(101) face of alpha-cristobalite (SiO2) bearing 4.9 NH2 groups per square nanometer, surface O atom (bonded to 2 Si; 1.9 Å below the surface's top heavy atom; one of 20 alike) by PBEsol ΔSCF on r2SCAN+rVV10 geometries (remark: its lab check passed, but had no case like this; one of several forms of this termination; the surface is metastable, as it has a lower form) → core-level O 1s binding energy (from the vacuum level, calibrated to one measured line) 536.38 eV, core-level O 1s binding-energy shift (relative to the substrate's own line) 0.02 eV
a-InZnO (In:Zn = 5:1), Zn atom (bonded to 4 O; 3.36 Å from the defect) at an O vacancy holding two H (charge +2; as one H on metal and a hydroxyl; the missing O was bonded to 3 In; nearest metals In at 2.1 Å, In at 2.1 Å, In at 2.3 Å, In at 3.4 Å and In at 3.6 Å) by HSE06 on r2SCAN geometries (remark: such values missed their lab check; a learned potential made the glass; includes a lasting rearrangement of the glass) → quadrupole coupling C_Q of ⁶⁷Zn 13.1 MHz
SrTiO3 crystallized in a perovskite lattice, (111) epilayer with +2% biaxial strain, sp. gr. P1 by LDA (remark: not checked against measurements; functionals give different space groups) → strain energy relative to the stress-free cell 47.8 meV per formula unit, mean in-plane stress (positive if tensile) 6.6 GPa
single Ir atom adsorbed on Mo(110), without surface reaction by r2SCAN+rVV10 (remark: this method missed its lab check) → binding energy against the free atom (positive if bound) 7.42 eV
pristine iridium (111) substrate, Cl atom (bonded to 3 Ir of the surface) of reacted SiMe2Cl2 (split into C2H6ClSi (on Ir) and Cl (on Ir)), 0.98 nm⁻² coverage by RPBE ΔSCF on r2SCAN+rVV10 geometries (remark: its lab check passed, but had no case like this; other products may be lower) → core-level Cl 2p3/2 binding energy (from the Fermi level, calibrated to one measured line) 198.86 eV
a-InZnO (In:Zn = 1:3), O atom (bonded to 1 In and 3 Zn; to 1 In and 4 Zn without the defect; 2.80 Å from the defect) at an O vacancy holding one H (charge +1; as H on metal; the missing O was bonded to 2 In and 2 Zn; nearest metals Zn at 1.8 Å, In at 2.2 Å, In at 2.4 Å, Zn at 2.6 Å and Zn at 3.0 Å) by LAK on r2SCAN geometries (remark: such values missed their lab check; a learned potential made the glass; the sign means little, as η is near 1) → quadrupole coupling C_Q of ¹⁷O 3.52 MHz
single N-for-O substitution in an amorphous oxide with cation composition In:Ga:Zn = 1:1:2 by DD-PBE0 (remark: a learned potential made the glass; not checked against measurements, and a related check on crystals missed; a single hole may be bound too weakly) → standard deviation over sites of the transition level (+1/0) 0.49 eV, standard deviation over sites of the transition level (0/-1) 0.33 eV, standard deviation over sites of the transition level above valence band (+1/0) 0.49 eV, standard deviation over sites of the transition level above valence band (0/-1) 0.31 eV
perovskite-type SrTiO3 in which zirconium replaces 1 of the titanium atoms in 4 formula units, (001) epilayer with -1% biaxial strain, sp. gr. P1 by r2SCAN+rVV10 (remark: not checked against measurements; for one orientation of the dopants) → calculated band gap 2.46 eV
a 4-layer stack of WSe2 in AbA BcB CaC AcA stacking, sites lettered from the bottom, anions in capitals by optB86b-vdW (remark: not checked against measurements) → mean electrostatic potential at layer 2's atoms minus layer 1's (from the bottom) -41.0 mV, mean electrostatic potential at layer 3's atoms minus layer 2's (from the bottom) -50.0 mV, mean electrostatic potential at layer 4's atoms minus layer 3's (from the bottom) -9.8 mV
low-density a-InGaZnO4 model with ρ = 4.75 g·cm⁻³, H atom (neighbours In at 1.83 Å (which has 5 O), In at 2.11 Å (5 O); nearest O at 2.63 and 2.73 Å) at an O vacancy holding one H (charge -1; as H on metal; the missing O was bonded to 3 In; nearest metals In at 2.0 Å, In at 2.2 Å, In at 2.3 Å, Ga at 3.2 Å and Zn at 3.6 Å) by r2SCAN (remark: such values missed their lab check, which had only other elements; a learned potential made the glass; it may ionize in a larger cell; metals trap two of the electrons, and in HSE06 such forms are almost never as stable as charge +1) → quadrupole coupling C_Q of ²H 0.046 MHz, field-gradient asymmetry η 0.15
wurtzite GaN with Er on 50% of the cation sites, stress-free, one quasi-random Ga24Er24N48 cell, single domain by PBEsol (remark: not checked against measurements) → elastic constant C11 182 GPa, elastic constant C12 116 GPa, elastic constant C13 114 GPa, elastic constant C33 157 GPa, elastic constant C44 63 GPa
AlN (P6_3mc, #186), hexagonal wurtzite, hydrostatic pressure held at 8 GPa, shear in the (0001)[1-100] system, other stresses kept at their hydrostatic values, stress and strain zeroed after pressurization by r2SCAN → strain normal to the plane (at 1.4% shear strain) 0.0 %, strain normal to the plane (at 3.5% shear strain) 0.1 %, strain normal to the plane (at 7% shear strain) 0.3 %, strain normal to the plane (at 10.5% shear strain) 0.6 %, strain normal to the plane (at 14% shear strain) 1.0 %, strain normal to the plane (at 17.5% shear strain) 1.4 %
surface reaction AlH(N(CH3)3)(ads) → Al(N(CH3)3)(ads) + H(ads) on NiAl(110) with Al/Ni termination by harmonic transition-state theory on rev-vdW-DF2 (remark: this method missed its lab check on barriers) → log10 of the forward rate constant in s⁻¹ (200 °C) 10.9, log10 of the forward rate constant in s⁻¹ (300 °C) 11.3, log10 of the forward rate constant in s⁻¹ (400 °C) 11.6, log10 of the backward rate constant in s⁻¹ (300 °C, per site at unit coverages) 11.2
rs-AlN with 12.5 cation% Sc, cell and ions relaxed to zero stress, single Al42Sc6N48 SQS cell by HSE06 on r2SCAN+rVV10 geometries (remark: this method missed its lab check) → calculated band gap (counting any defect levels) 3.93 eV
monoclinic HfO2, ruthenium on the hafnium site (Ru_Hf), μi = μi(pure element) for every species by r2SCAN with HSE06 band edges (remark: not checked against measurements) → formation energy with Fermi level in mid gap 9.30 eV, most stable charge with Fermi level in mid gap -1 e
arsenic–bromine neutral-atom pair in isolation, energies in the center-of-mass system, classical scattering by the repulsive branch of the lowest state identified by scalar-relativistic LDA (remark: not checked against measurements) → momentum-transfer cross section (at 100 eV) 4.18 Å², momentum-transfer cross section (at 300 eV) 2.55 Å², momentum-transfer cross section (at 1000 eV) 1.41 Å², momentum-transfer cross section (at 3000 eV) 0.734 Å²